DFT results

With r²SCAN, we obtain for a Ga atom (bonded to 4 O; 3.35 Å from the defect) at interstitial H (charge -1; as a hydroxyl; nearest metals Zn at 2.5 Å, Ga at 2.5 Å, Ga at 2.6 Å, Ga at 2.8 Å and Ga at 3.2 Å) in a-InGaZnO (In:Ga:Zn = 2:3:1) (remark: not checked against measurements; a learned potential made the glass; metals trap two of the electrons, and in HSE06 such forms are almost never as stable as charge +1; without the cell's charged background, about 0.2 eV higher per unit of positive charge; with the core hole its sign may differ) an initial-state contribution to the Ga 1s binding energy shift from the average over Ga atoms in the defect-free film of -0.29 eV and a Ga 1s binding energy shift in the initial-state approximation, relative to the same atom without the defect of 0.26 eV. Calculations on a Ga atom (bonded to 4 O; 3.78 Å from the defect) at interstitial H (charge +1; as a hydroxyl; nearest metals Zn at 2.4 Å, Zn at 2.4 Å, In at 2.7 Å, In at 2.7 Å and In at 2.7 Å) in low-density amorphous structure of InGaZnO4 at 5.24 grams per cubic centimetre with r²SCAN (remark: not checked against measurements; a learned potential made the glass; without the cell's charged background, about 0.2 eV higher per unit of positive charge; with the core hole its sign may differ) yield an initial-state contribution to the Ga 1s binding energy shift from the average over Ga atoms in the defect-free film of -0.07 eV and a Ga 1s binding energy shift in the initial-state approximation, relative to the same atom without the defect of 0.09 eV. Calculations on a Ga atom (bonded to 4 O; 3.48 Å from the defect) at interstitial H (charge -1; as H on metal; nearest metals Zn at 1.6 Å, Zn at 1.8 Å, Zn at 1.9 Å, Zn at 3.3 Å and Zn at 3.4 Å) in amorphous GaZnO_x (Ga/Zn = 1/5) with r²SCAN (remark: not checked against measurements; a learned potential made the glass; usually not the lowest form at this charge; without the cell's charged background, about 0.2 eV higher per unit of positive charge; with the core hole its sign may differ) yield an initial-state contribution to the Ga 1s binding energy shift from the average over Ga atoms in the defect-free film of -0.36 eV and a Ga 1s binding energy shift in the initial-state approximation, relative to the same atom without the defect of 0.07 eV. With r²SCAN, we obtain for a Ga atom (bonded to 4 O and 1 H; to 5 O without the defect; 1.77 Å from the defect) at an O vacancy holding one H (charge +1; as H on metal; the missing O was bonded to 3 Ga; nearest metals Ga at 1.8 Å, Ga at 1.9 Å, Ga at 2.4 Å, Ga at 3.3 Å and Ga at 3.6 Å) in amorphous Ga2O3 (remark: not checked against measurements; a learned potential made the glass; without the cell's charged background, about 0.2 eV higher per unit of positive charge; with the core hole its sign may differ) an initial-state contribution to the Ga 1s binding energy shift from the average over Ga atoms in the defect-free film of 0.52 eV and a Ga 1s binding energy shift in the initial-state approximation, relative to the same atom without the defect of 0.61 eV. Calculations on a Ga atom (bonded to 4 O; 3.59 Å from the defect) at an O vacancy holding one H (charge +1; as H on metal; the missing O was bonded to 1 Ga and 3 Zn; nearest metals Ga at 1.7 Å, Zn at 2.1 Å, Zn at 2.4 Å, Zn at 2.8 Å and Zn at 3.3 Å) in a-InGaZnO (In:Ga:Zn = 1:3:6) with r²SCAN (remark: not checked against measurements; a learned potential made the glass; without the cell's charged background, about 0.2 eV higher per unit of positive charge; with the core hole its sign may differ) yield an initial-state contribution to the Ga 1s binding energy shift from the average over Ga atoms in the defect-free film of 0.21 eV and a Ga 1s binding energy shift in the initial-state approximation, relative to the same atom without the defect of 0.05 eV. With r²SCAN, we obtain for a Ga atom (bonded to 5 O; to 4 O without the defect; 2.94 Å from the defect) at interstitial H (charge +1; as a hydroxyl; nearest metals In at 2.6 Å, In at 2.6 Å, In at 2.7 Å, Ga at 2.8 Å and Ga at 2.9 Å) in a-InGaZnO (In:Ga:Zn = 3:1:2) (remark: not checked against measurements; a learned potential made the glass; without the cell's charged background, about 0.2 eV higher per unit of positive charge; with the core hole its sign may differ) an initial-state contribution to the Ga 1s binding energy shift from the average over Ga atoms in the defect-free film of 0.31 eV and a Ga 1s binding energy shift in the initial-state approximation, relative to the same atom without the defect of -0.05 eV. Calculations on a Ga atom (bonded to 4 O; 3.76 Å from the defect) at an O vacancy (charge +2; the missing O was bonded to 1 In and 2 Ga; nearest metals In at 1.9 Å, Ga at 2.0 Å, Ga at 2.1 Å, In at 3.3 Å and In at 3.4 Å) in amorphous InGaO_x (In/Ga = 1/2) with r²SCAN (remark: not checked against measurements; a learned potential made the glass; includes a lasting rearrangement of the glass; without the cell's charged background, about 0.2 eV higher per unit of positive charge; with the core hole its sign may differ) yield an initial-state contribution to the Ga 1s binding energy shift from the average over Ga atoms in the defect-free film of -0.07 eV and a Ga 1s binding energy shift in the initial-state approximation, relative to the same atom without the defect of -0.20 eV. With r²SCAN, we obtain for a Ga atom (bonded to 4 O; 2.86 Å from the defect) at interstitial H (charge -1; as H on metal; nearest metals Ga at 1.5 Å, Ga at 2.6 Å, Ga at 2.9 Å, In at 2.9 Å and In at 3.3 Å) in amorphous InGaO_x (In/Ga = 2/1) (remark: not checked against measurements; a learned potential made the glass; usually not the lowest form at this charge; includes a lasting rearrangement of the glass; without the cell's charged background, about 0.2 eV higher per unit of positive charge; with the core hole its sign may differ) an initial-state contribution to the Ga 1s binding energy shift from the average over Ga atoms in the defect-free film of -0.37 eV and a Ga 1s binding energy shift in the initial-state approximation, relative to the same atom without the defect of -0.09 eV. Calculations on a Ga atom (bonded to 4 O; 2.32 Å from the defect) at an O vacancy holding one H (charge +1; as H on metal; the missing O was bonded to 3 Ga; nearest metals Ga at 2.0 Å, Ga at 2.4 Å, Ga at 2.5 Å, Ga at 3.1 Å and Zn at 3.5 Å) in amorphous GaZnO_x (Ga/Zn = 5/1) with r²SCAN (remark: not checked against measurements; a learned potential made the glass; without the cell's charged background, about 0.2 eV higher per unit of positive charge; with the core hole its sign may differ) yield an initial-state contribution to the Ga 1s binding energy shift from the average over Ga atoms in the defect-free film of 0.15 eV and a Ga 1s binding energy shift in the initial-state approximation, relative to the same atom without the defect of 0.17 eV. Calculations on a Ga atom (bonded to 4 O; 3.78 Å from the defect) at an O vacancy holding one H (charge -1; as H on metal; the missing O was bonded to 3 Ga; nearest metals Ga at 1.6 Å, In at 1.8 Å, Ga at 2.1 Å, Ga at 3.1 Å and Ga at 3.4 Å) in amorphous InGaO_x (In/Ga = 1/5) with r²SCAN (remark: not checked against measurements; a learned potential made the glass; metals trap two of the electrons, and in HSE06 such forms are almost never as stable as charge +1; without the cell's charged background, about 0.2 eV higher per unit of positive charge; with the core hole its sign may differ) yield an initial-state contribution to the Ga 1s binding energy shift from the average over Ga atoms in the defect-free film of 0.23 eV and a Ga 1s binding energy shift in the initial-state approximation, relative to the same atom without the defect of 0.23 eV. With r²SCAN, we obtain for a Ga atom (bonded to 4 O; 3.99 Å from the defect) at interstitial H (charge -1; as H on metal; nearest metals Zn at 1.6 Å, Zn at 1.7 Å, Zn at 2.9 Å, Ga at 3.2 Å and In at 3.5 Å) in amorphous In-Ga-Zn oxide (In:Ga:Zn = 1:1:4) (remark: not checked against measurements; a learned potential made the glass; usually not the lowest form at this charge; includes a lasting rearrangement of the glass; without the cell's charged background, about 0.2 eV higher per unit of positive charge; with the core hole its sign may differ) an initial-state contribution to the Ga 1s binding energy shift from the average over Ga atoms in the defect-free film of 0.44 eV and a Ga 1s binding energy shift in the initial-state approximation, relative to the same atom without the defect of -0.33 eV. Calculations on a Ga atom (bonded to 5 O; 3.37 Å from the defect) at interstitial H (charge -1; as H on metal; nearest metals In at 1.9 Å, In at 2.3 Å, In at 2.7 Å, In at 3.2 Å and Ga at 3.4 Å) in amorphous InGaO_x (In/Ga = 1/1) with r²SCAN (remark: not checked against measurements; a learned potential made the glass; usually not the lowest form at this charge; without the cell's charged background, about 0.2 eV higher per unit of positive charge; with the core hole its sign may differ) yield an initial-state contribution to the Ga 1s binding energy shift from the average over Ga atoms in the defect-free film of 0.09 eV and a Ga 1s binding energy shift in the initial-state approximation, relative to the same atom without the defect of -0.13 eV. With r²SCAN, we obtain for a Ga atom (bonded to 4 O; 3.45 Å from the defect) at an O vacancy holding two H (charge +2; as one H on metal and a hydroxyl; the missing O was bonded to 1 In, 1 Ga and 2 Zn; nearest metals Ga at 1.7 Å, Zn at 2.1 Å, Zn at 2.3 Å, In at 2.8 Å and Ga at 3.5 Å) in a-InGaZnO (In:Ga:Zn = 1:3:2) (remark: not checked against measurements; a learned potential made the glass; without the cell's charged background, about 0.2 eV higher per unit of positive charge; with the core hole its sign may differ) an initial-state contribution to the Ga 1s binding energy shift from the average over Ga atoms in the defect-free film of -0.04 eV and a Ga 1s binding energy shift in the initial-state approximation, relative to the same atom without the defect of -0.03 eV. With r²SCAN, we obtain for a Ga atom (bonded to 5 O; 3.83 Å from the defect) at an O vacancy holding two H (charge 0; as two H on metals; the missing O was bonded to 1 In, 1 Ga and 2 Zn; nearest metals In at 1.9 Å, Ga at 2.0 Å, Zn at 2.1 Å, Zn at 2.2 Å and Zn at 3.6 Å) in a-InGaZnO (In:Ga:Zn = 2:1:1) (remark: not checked against measurements; a learned potential made the glass; with the core hole its sign may differ) an initial-state contribution to the Ga 1s binding energy shift from the average over Ga atoms in the defect-free film of -0.04 eV and a Ga 1s binding energy shift in the initial-state approximation, relative to the same atom without the defect of 0.04 eV. With r²SCAN, we obtain for a Ga atom (bonded to 4 O; 3.69 Å from the defect) at an O vacancy (charge +2; the missing O was bonded to 1 In, 1 Ga and 2 Zn; nearest metals Zn at 2.4 Å, In at 2.4 Å, Zn at 2.6 Å, Ga at 2.8 Å and Ga at 3.6 Å) in a-InGaZnO (In:Ga:Zn = 1:1:2) (remark: not checked against measurements; a learned potential made the glass; includes a lasting rearrangement of the glass; without the cell's charged background, about 0.2 eV higher per unit of positive charge; with the core hole its sign may differ) an initial-state contribution to the Ga 1s binding energy shift from the average over Ga atoms in the defect-free film of 0.24 eV and a Ga 1s binding energy shift in the initial-state approximation, relative to the same atom without the defect of 0.33 eV. Calculations on a Ga atom (bonded to 5 O; 2.66 Å from the defect) at an O vacancy holding two H (charge +2; as one H on metal and a hydroxyl; the missing O was bonded to 1 In and 2 Ga; nearest metals In at 1.8 Å, Ga at 1.8 Å, Ga at 2.7 Å, Ga at 2.9 Å and Ga at 3.5 Å) in amorphous In-Ga oxide (In:Ga = 3:1) with r²SCAN (remark: not checked against measurements; a learned potential made the glass; without the cell's charged background, about 0.2 eV higher per unit of positive charge; with the core hole its sign may differ) yield an initial-state contribution to the Ga 1s binding energy shift from the average over Ga atoms in the defect-free film of 0.21 eV and a Ga 1s binding energy shift in the initial-state approximation, relative to the same atom without the defect of 0.23 eV. Calculations on a Ga atom (bonded to 4 O; 3.54 Å from the defect) at interstitial H (charge +1; as a hydroxyl; nearest metals Ga at 2.4 Å, Ga at 2.5 Å, Ga at 2.5 Å, Zn at 2.6 Å and Zn at 2.7 Å) in amorphous GaZnO_x (Ga/Zn = 1/1) with r²SCAN (remark: not checked against measurements; a learned potential made the glass; without the cell's charged background, about 0.2 eV higher per unit of positive charge; with the core hole its sign may differ) yield an initial-state contribution to the Ga 1s binding energy shift from the average over Ga atoms in the defect-free film of 0.29 eV and a Ga 1s binding energy shift in the initial-state approximation, relative to the same atom without the defect of 0.10 eV. With r²SCAN, we obtain for a Ga atom (bonded to 4 O; 3.45 Å from the defect) at interstitial H (charge -1; as H on metal; nearest metals Ga at 1.5 Å, Zn at 2.2 Å, Zn at 2.3 Å, Zn at 2.9 Å and Zn at 3.4 Å) in amorphous GaZnO_x (Ga/Zn = 1/2) (remark: not checked against measurements; a learned potential made the glass; usually not the lowest form at this charge; without the cell's charged background, about 0.2 eV higher per unit of positive charge; with the core hole its sign may differ) an initial-state contribution to the Ga 1s binding energy shift from the average over Ga atoms in the defect-free film of -0.23 eV and a Ga 1s binding energy shift in the initial-state approximation, relative to the same atom without the defect of 0.03 eV. Calculations on a Ga atom (bonded to 5 O; 3.92 Å from the defect) at an O vacancy holding two H (charge +2; as one H on metal and a hydroxyl; the missing O was bonded to 4 In; nearest metals In at 2.1 Å, In at 2.3 Å, In at 2.6 Å, In at 2.6 Å and In at 3.3 Å) in amorphous In-Ga-Zn oxide (In:Ga:Zn = 4:2:3) with r²SCAN (remark: not checked against measurements; a learned potential made the glass; without the cell's charged background, about 0.2 eV higher per unit of positive charge; with the core hole its sign may differ) yield an initial-state contribution to the Ga 1s binding energy shift from the average over Ga atoms in the defect-free film of -0.06 eV and a Ga 1s binding energy shift in the initial-state approximation, relative to the same atom without the defect of 0.10 eV.